{"formula": "CHOH* → COH* + H* on the Si-terminated tetragonal WSi2(112) surface", "xc": "r2SCAN+rVV10//rev-vdW-DF2", "remark": "not checked against measurements; the surface itself rearranges", "reaction energy (each species adsorbed separately) [eV]": 0.01}
{"formula": "reaction Ti(NH3)(Cp)* → Ti(Cp)* + NH3* on N/Ti-terminated TiN(100)", "xc": "RPBE//rev-vdW-DF2", "remark": "this method puts whole depositions too far uphill", "reaction energy (each species adsorbed separately) [eV]": -0.22}
{"formula": "reaction TiCpCl3* + Al(CH3)3* → Al(CH3)3Cl* + TiCpCl2* on Al-terminated Al3Ti(110)", "xc": "r2SCAN+rVV10//rev-vdW-DF2", "remark": "this method puts whole depositions too far uphill; may include the slab's own magnetism", "reaction energy (each species adsorbed separately) [eV]": -0.50}
{"formula": "amorphous Al2O3 with 7.2 OH/nm²", "case": "reaction O-H* + MoOCl4 → O-MoOCl3* + HCl at a full inhibitor layer of bis(dimethylamino)dimethylsilane (bound by SiMe2(NMe2)2 + H* → SiC4H12N* + C2H7N; 1.8 per nm²), lateral cell area: 1.11 nm²", "xc": "r2SCAN+rVV10", "remark": "not checked against measurements; one patch of a glass that a learned potential made; the slab has a lower form", "reaction energy (from the separated reactants to the separated products) [eV]": -0.34}
{"formula": "a-MoO3 surface (4.1 OH nm⁻²) representing the native oxide of molybdenum", "case": "reaction O-H* + HfI4 → O-HfI3* + HI, lateral cell area: 1.46 nm²", "xc": "optB88-vdW//r2SCAN+rVV10", "remark": "not checked against measurements; one patch of a glass that a learned potential made", "reaction energy (from the separated reactants to the adsorbed products) [eV]": -1.32}
{"formula": "the reaction HMe-amd* → Me-amd* + H* on Ni-terminated δ-Ni2Si(100) (axes b < a < c)", "case": "HMe-amd: N,N'-dimethylacetamidine, Me-amd: N,N'-dimethylacetamidinate", "xc": "optB88-vdW//rev-vdW-DF2", "remark": "not checked against measurements", "reaction energy (each species adsorbed separately) [eV]": 0.10}
{"formula": "dissociation of adsorbed CF2O into adsorbed CF2 and O on Mo(110)", "xc": "rev-vdW-DF2", "remark": "not checked against measurements", "reaction energy (each species adsorbed separately) [eV]": -1.02}
{"formula": "(110) surface of tungsten carrying 0.9 Cl per nm² on the terrace", "case": "etch step *WOCl + *Cl → WOCl2(g) (the W is an adatom, and takes Cl from the terrace), lateral cell area of 1.13 nm²", "xc": "r2SCAN+rVV10", "remark": "not checked against measurements; the open-shell product is less sure", "reaction energy (to the separated products) [eV]": 6.39, "desorption energy of the gaseous product [eV]": 5.29, "desorption energy of the gaseous product (from its lowest adsorbed form found) [eV]": 5.47}
{"formula": "otherwise clean Si(001)-2×1 with its in-plane lattice constant strained by −1.5%", "case": "reaction GeH3* → GeH2* + H* (decomposition of an adsorbed fragment; the group's H moves to a surface Si atom that is three or more bonds from its site, and its Ge atom bonds to a surface Si atom that is bonded to its site) at the two atoms of one dimer (Si-GeH3 and Si-H), 2.29 nm² slab cell", "xc": "r2SCAN+rVV10", "remark": "not checked against measurements; a bare dimer is flat rather than buckled in some state", "reaction energy (to the product, at the best site found) [eV]": -0.87}
{"formula": "Ru (0001), bare", "case": "reaction RuCpEt(CO)2 → C9H9O2Ru* + H* (by C-H scission; RuCpEt(CO)2 = dicarbonyl(cyclopentadienyl)(ethyl)ruthenium) at a full inhibitor layer of (dimethylamino)trimethylsilane (bound by SiMe3(NMe2) → SiC5H14N* + ½ H2; 1.9 per nm²), lateral cell area: 1.57 nm²", "xc": "r2SCAN+rVV10", "remark": "not checked against measurements; the inhibitors move aside, over an unknown barrier", "reaction energy (from the separated reactants to the adsorbed products) [eV]": -0.66}
{"formula": "the reaction Al(CH3)2Br* → Al(CH3)2* + Br* on Al/Sc-terminated Al3Sc(111)", "xc": "rev-vdW-DF2", "remark": "this method puts whole depositions too far uphill", "reaction energy (each species adsorbed separately) [eV]": -0.26}
{"formula": "the reaction MoO2(NH3)Cl* → MoO2(NH2)Cl* + H* on Mo/N-terminated β-Mo2N(001)", "xc": "RPBE//rev-vdW-DF2", "remark": "this method puts whole depositions too far uphill", "reaction energy (each species adsorbed separately) [eV]": -0.83}